Calculated properties

* the gas-phase dissociative ionization e⁻ + Pt(CO)3(NH3) → Pt(CO)3⁺ + NH3 + 2 e⁻: ωB97M-V//ωB97X-D3(BJ) (remark: not checked against measurements) thermodynamic energy threshold E_thr at 0 K 8.60 eV